formula & case & functional & remark & longest Si-H bond length in the adsorbate [Å] & Si–Si bond distance in the adsorbate [Å] \\
\hline
Si₃H₈ adsorbed on Si-terminated tetragonal MoSi₂(112) precovered with 4.0 PF₃ per nm² & periodic surface cell of 1.24 square nanometres & rev-vdW-DF2 & the surface itself rearranges; the layer rearranges into a lower form than its reference; an adsorbed state may be short-lived; the layer has a lower arrangement that the search missed; the search may have missed a lower arrangement of the layer & 1.55 & 2.35 \\
Si₃H₈ adsorbed on Si-terminated CoSi₂(111) precovered with 9.0 Cl per nm² & periodic surface cell of 1.12 square nanometres & rev-vdW-DF2 & the surface itself rearranges; may include a further rebuilding of the surface & 1.50 & 2.35 \\